Computed values

1. Ru3O4 (P2/m): r2SCAN meta-GGA ρ_calc 7.94 g/cc, energy above the convex hull of competing phases 74 meV atom⁻¹, electronic DOS g(E_F) 0.49 per eV per atom
2. HgBe3O4 (Pna21): r2SCAN+rVV10 ρ_calc 5.67 g/cc, energy above the convex hull of competing phases 243 meV atom⁻¹, cohesive energy (E_coh) 5.11 eV atom⁻¹
3. Ba3MoS6 (Pbcn): r2SCAN meta-GGA magnetic moment per atom 0.0 Bohr magnetons per atom
4. Y4Fe3CoB4 (Pmm2): r2SCAN meta-GGA bulk modulus B 107 GPa